DFT results

Within WC, neutral Se on the Si site in Ba2SiSe5 in Cm (32-atom supercell) (remark: doubtful: the cell, or its vacuum, may be too small for this result) is found to have a computed occupied-unoccupied gap of 0.000 eV.